Task: estimate the LAK on r2SCAN geometries result for an O atom (bonded to 2 In, 1 Ga and 1 Zn; 2.50 Å from the defect) at an O vacancy holding two H (charge +2; as one H on metal and a hydroxyl; the missing O was bonded to 2 In, 1 Ga and 1 Zn; nearest metals Ga at 2.0 Å, In at 2.2 Å, Zn at 2.5 Å, In at 2.5 Å and Zn at 3.2 Å) in non-crystalline InGaZnO<sub>4</sub> (remark: such values missed their lab check; a learned potential made the glass).
Answer: nuclear quadrupole coupling constant C_Q of ¹⁷O -2.16 MHz

Q: What does r2SCAN meta-GGA give for an O atom (neighbours Ga at 1.82 Å (which has 4 O), Ga at 1.86 Å (4 O), Ga at 2.26 Å (6 O); 3.68 Å from the defect) at an O vacancy holding one H (charge +1; as H on metal; the missing O was bonded to 1 In and 2 Zn; nearest metals Zn at 1.8 Å, In at 2.0 Å, Zn at 2.8 Å, Zn at 2.9 Å and Zn at 3.0 Å) in amorphous indium gallium zinc oxide with an atomic ratio of In:Ga:Zn = 1:1:2 (remark: such values missed their lab check; a learned potential made the glass)?
A: The nuclear quadrupole coupling constant C_Q of ¹⁷O is 5.41 MHz and the asymmetry parameter of the nuclear quadrupole interaction is 0.55.

Q: What does r2SCAN meta-GGA give for an O atom (bonded to 4 Zn; 3.21 Å from the defect) at interstitial H (charge -1; as a hydroxyl; nearest metals Ga at 2.4 Å, Zn at 2.5 Å, Zn at 2.6 Å, Ga at 2.8 Å and Ga at 3.0 Å) in amorphous indium gallium zinc oxide with an atomic ratio of In:Ga:Zn = 1:1:4 (remark: such values missed their lab check; a learned potential made the glass; it may ionize in a larger cell; metals trap two of the electrons, and in HSE06 such forms are almost never as stable as charge +1; the sign means little, as η is near 1)?
A: The nuclear quadrupole coupling constant C_Q of ¹⁷O is 2.54 MHz and the asymmetry parameter of the nuclear quadrupole interaction is 0.98.